Calculated properties

- Yb2Ge (space group Pnma): HSE06 theoretical minimum direct band gap 0.10 eV, theoretical band-gap energy (incl. SOC) 0.00 eV
- AlSb2Sr (space group C2/c, #15): HSE06 theoretical minimum direct band gap 1.00 eV, theoretical band-gap energy (incl. SOC) 0.85 eV, theoretical min. direct gap (incl. SOC) 0.93 eV
- Cl7RbSn2Tl2 (space group Imm2, #44): r2SCAN+rVV10 theoretical minimum direct band gap 2.50 eV, theoretical band-gap energy (incl. SOC) 2.28 eV
- O8PdS2 (space group C2/m, #12): HSE06 theoretical minimum direct band gap 3.13 eV, theoretical band-gap energy (incl. SOC) 2.82 eV